Simulation summary

loss of one H atom from adsorbed CH3CNHCH3 to the Ir(111) surface, leaving CH3CNHCH2* and H*
functional: RPBE//rev-vdW-DF2
activation barrier from the adsorbed reactant: 0.89 eV

the reaction CoF* → Co* + F* on Co(0001)
functional: optB88-vdW//rev-vdW-DF2
remark: the same calculation in rev-vdW-DF2 missed its lab check
activation barrier from the adsorbed reactant: 0.64 eV

loss of one H atom from adsorbed CH3CH2CHCH2 to the Ru(10-15) surface, leaving CH3CHCHCH2* and H*
functional: rev-vdW-DF2
remark: this method missed its lab check
activation barrier from the adsorbed reactant: 0.17 eV
energy of the transition state relative to the gas-phase reactant: -1.82 eV

reaction Mo(CH2CHCH2)Cp(CO)2* → Mo(CH2CHCH2)Cp(CO)* + CO* on Mo(110) precovered with 4.6 O per nm², slab area 1.75 × 10⁻¹⁴ cm² per cell
functional: rev-vdW-DF2
remark: this method missed its lab check on clean surfaces' barriers
activation barrier from the adsorbed reactant: 0.25 eV
energy of the transition state relative to the gas-phase reactant: -4.39 eV
energy of the transition state less that on the clean surface, both relative to the gas: 0.40 eV

the reaction OSiO* → SiO* + O* on Al/Rh-terminated RhAl(110)
functional: optB88-vdW//rev-vdW-DF2
remark: the same calculation in rev-vdW-DF2 missed its lab check
activation barrier from the adsorbed reactant: 0.94 eV

the reaction SiFI3* → SiI3* + F* on Si-terminated CoSi2(111)
functional: RPBE//rev-vdW-DF2
remark: a lower path, on which other bonds change too, may exist; only an estimate, as no saddle converged; further bonds break past the saddle; the reactant is unbound in this method, so this means little
activation barrier from the adsorbed reactant: 1.37 eV

SiI2CH3(ads) → SiICH3(ads) + I(ads) on Si-terminated TaSi2(10-12)
functional: optB88-vdW//rev-vdW-DF2
remark: the same calculation in rev-vdW-DF2 missed its lab check
activation barrier from the adsorbed reactant: 0.11 eV

reaction chain-C6* → 2 CCC* on Si-terminated tetragonal MoSi2(112), chain-C6: a chain of bare carbon atoms
functional: RPBE//rev-vdW-DF2
activation barrier from the adsorbed reactant: 2.62 eV

SiH2Cl2* dissociation to SiHCl2* + H* on Si-terminated RhSi(011), a MnP-type structure indexed with b < a < c
functional: RPBE//rev-vdW-DF2
remark: the reactant is unbound in this method, so this means little
activation barrier from the adsorbed reactant: 0.04 eV

the reaction Ru(cyclo[C(CHCH3)CHCHCHCH])(EtCp)* → Ru(EtCp)* + cyclo[C(CHCH3)CHCHCHCH]* on Ru/Si-terminated CsCl-type RuSi(110)
functional: RPBE//rev-vdW-DF2
activation barrier from the adsorbed reactant: 0.05 eV

reaction Cu(hfac)2* → Cu(CF3C(O)CC(CF3)O)(hfac)* + H* on Al-terminated θ-CuAl2(001) precovered with 3.8 C2H5 per nm², 1.83 nm² cell, hfac: hexafluoroacetylacetonate
functional: RPBE//rev-vdW-DF2
remark: the surface itself rearranges; the barrier may be too high, as the path starts above the reactants' lowest state; the layer rearranges into a higher form than its reference, and a lower one may exist; the reactant is unbound in this method, so this means little
activation barrier from the adsorbed reactant: 2.33 eV

dissociation of adsorbed HCN into adsorbed CN and an adsorbed H atom on Al-terminated γ-TiAl(110)
functional: RPBE//rev-vdW-DF2
activation barrier from the adsorbed reactant: 1.08 eV
energy of the transition state relative to the gas-phase reactant: -0.57 eV

Al(CH3)3F(ads) → Al(CH3)3(ads) + F(ads) on Al-terminated Al3Ta(110)
functional: rev-vdW-DF2
remark: this method missed its lab check; only an estimate, as no saddle converged
activation barrier from the adsorbed reactant: 0.66 eV

CH3N(CH)CCHN(CH2)CH2* dissociation to CH3N(C)CCHN(CH2)CH2* + H* on Ni-terminated δ-Ni2Si(100) (cell axes ordered b < a < c)
functional: rev-vdW-DF2
remark: this method missed its lab check
activation barrier from the adsorbed reactant: 0.84 eV

the reaction SiHBr* → SiBr* + H* on Si-terminated C54-TiSi2(111)
functional: RPBE//rev-vdW-DF2
activation barrier from the adsorbed reactant: 0.69 eV

the reaction SiCl2N(C(CH3)(NCH3))(CH3)* → Me-amd* + SiCl2* on Si-terminated NiSi2(111), Me-amd: N,N'-dimethylacetamidinate
functional: r²SCAN+rVV10//rev-vdW-DF2
remark: the same calculation in rev-vdW-DF2 missed its lab check
activation barrier from the adsorbed reactant: 0.93 eV

loss of one H atom from adsorbed AlH2 to the Rh(111) surface, leaving AlH* and H*
functional: rev-vdW-DF2
remark: this method missed its lab check; a bond is so stretched that an adsorbate may be little more than its pieces
activation barrier from the adsorbed reactant: 0.03 eV

reaction H2* → 2 H* on Al/Ni-terminated NiAl(110) precovered with 7.5 Cl per nm², slab area 0.94 × 10⁻¹⁴ cm² per cell
functional: RPBE//rev-vdW-DF2
activation barrier from the adsorbed reactant: 0.10 eV
reverse activation barrier from the separately adsorbed products: 0.56 eV
energy of the transition state relative to the gas-phase reactant: 0.15 eV

H elimination from cyclo[CH(SiH)CHCHCHCH]* to give cyclo[CH(Si)CHCHCHCH]* + H* on the Si-terminated (011) face of IrSi (b < a < c)
functional: optB88-vdW//rev-vdW-DF2
remark: the same calculation in rev-vdW-DF2 missed its lab check
activation barrier from the adsorbed reactant: 0.26 eV

SiHI(ads) → SiH(ads) + I(ads) on Si-terminated Mo3Si(110)
functional: optB88-vdW//rev-vdW-DF2
remark: the same calculation in rev-vdW-DF2 missed its lab check
activation barrier from the adsorbed reactant: 0.08 eV

Ti(HCl)(NH)Cl2* dissociation into Ti(NH)Cl2* and HCl* on the N/Ti-terminated TiN(100) surface
functional: r²SCAN+rVV10//rev-vdW-DF2
remark: the same calculation in rev-vdW-DF2 missed its lab check; freeing the products takes more than this barrier; a reactant or product has no intact minimum
activation barrier from the adsorbed reactant: 0.15 eV

CH3C(CH2)CH3_ads → CH3C(CH2)CH2_ads + H_ads on silicon-terminated tetragonal WSi2(112)
functional: optB88-vdW//rev-vdW-DF2
remark: the same calculation in rev-vdW-DF2 missed its lab check
activation barrier from the adsorbed reactant: 0.66 eV
energy of the transition state relative to the gas-phase reactant: -0.60 eV

reaction H2* → 2 H* on Ni/Si-terminated NiSi(111) precovered with 5.2 H per nm², slab area 1.16 × 10⁻¹⁴ cm² per cell
functional: RPBE//rev-vdW-DF2
remark: the layer rearranges into a higher form than its reference, and a lower one may exist; the search may have missed a lower arrangement of the layer; the reactant is unbound in this method, so this means little
activation barrier from the adsorbed reactant: 0.61 eV

CH3CN* → CH2CN* + H* on Co/Si-terminated CoSi(100)
functional: RPBE//rev-vdW-DF2
activation barrier from the adsorbed reactant: 1.21 eV
energy of the transition state relative to the gas-phase reactant: 0.64 eV